Simulation summary

According to r2SCAN on HSE06 geometries, a native C interstitial neighboring a B-on-Si substitution in 4H-carborundum (polytype: 4H, defect charge: 0, total spin: 1/2, Si site: hexagonal, approx. defect point group: Cs) has a net spin on all the B atoms of -0.01 electrons, a net spin on all the C atoms of 0.79 electrons and a net spin on all the Si atoms of 0.22 electrons. At the DD-PBE0 on HSE06 geometries level, a C-on-B substitution in cubic boron nitride (q = 0, S = 1/2, approximately C_3v symmetry) (remark: this charge is never the stable one) shows a net spin on all the B atoms of 0.18 electrons, a net spin on all the C atoms of 0.55 electrons and a net spin on all the N atoms of 0.27 electrons.